Compound, Space group, System, Method, Result
CsAgO, I4/mmm, -, r2SCAN+rVV10 and r2SCAN, strongest infrared line 504 cm-1; strongest infrared line's intensity 525 km/mol; total infrared intensity 702 km/mol; highest polar longitudinal frequency 545 cm-1
tetragonal silver indium selenide, -, -, r²SCAN, Frohlich coupling (hole) 0.43; Frohlich coupling (electron) 0.19
tristrontium aluminate, I4/mmm, for T = 600 K, r²SCAN, median free path (heat carriers) 7.6 nm; median speed (heat carriers) 3.7 km/s; median lifetime (heat carriers) 2.3 ps
delafossite LuAgO2, -, for T = 600 K, r²SCAN, frequency below which heat is carried in 100 nm grains (50%) 92 cm-1; frequency below which heat is carried in 100 nm grains (90%) 349 cm-1